DFT results

transition-state theory on rev-vdW-DF2//r2SCAN+rVV10 (no better than guessing on published processes) predicts that the initial uptake of (benzene)(1,3-cyclohexadiene)ruthenium with no inhibitor on Cu₂O(100) (native Cu oxide model, 5.6 bridging OH/nm²) vs. a-SiO₂ (4.1 OH/nm²) (10 Pa precursor partial pressure) (remark: this method missed its lab check on sticking probabilities; first steps on ideal surfaces, not a film's selectivity; one patch of a glass that a learned potential made; the limits are for a further step that takes 1 s or no time; the slab has a lower form; this approach missed its lab check on selectivity; uptake on SiO2 may be too low; uptake on oxidised Cu is rough) has a lower-bound estimate of the decadic logarithm of the uptake-rate ratio of oxidised Cu to SiO₂ at 150 °C of -10.4, a lower-bound estimate of the decadic logarithm of the uptake-rate ratio of oxidised Cu to SiO₂ at 250 °C of -8.2, a lower-bound estimate of the decadic logarithm of the uptake-rate ratio of oxidised Cu to SiO₂ at 350 °C of -6.7, a log10 of the oxidized-Cu/SiO₂ uptake rate ratio, upper limit, at 150 °C of -7.0, a log10 of the oxidized-Cu/SiO₂ uptake rate ratio, upper limit, at 250 °C of -2.8 and a log10 of the oxidized-Cu/SiO₂ uptake rate ratio, upper limit, at 350 °C of 0.0.